When a Br dopant on a P site (Br_P) in gallium phosphide (1 in 16) is calculated with r2SCAN+SOC (remark: doubtful: it includes the strain energy of another functional's geometry), the substitution energy is 2.79 eV. We ran r2SCAN+rVV10 on Cl substituting for As in chalcopyrite ZnGeAs2 (I-42d) (1 in 16) (remark: doubtful: it includes the strain energy of another functional's geometry) and found that its substitution energy is 0.73 eV. When a Hf dopant on a Ta site (Hf_Ta) in TaNb3W3Mo (R3m, No. 160) (1 in 4) is calculated with r2SCAN, the substitution energy is 0.57 eV. We ran LAK on an Ag dopant on a Cu site (Ag_Cu) in stannite Cu2CdSiTe4 (I-42m, No. 121) (1 in 8) (remark: doubtful: it includes the strain energy of another functional's geometry) and found that its substitution energy is 0.10 eV.